Computed values

## Ba2SeS2 (Cmc21)
SevenNet-l3i5 (machine-learned potential) results
ΔH_f: -1.6 eV per atom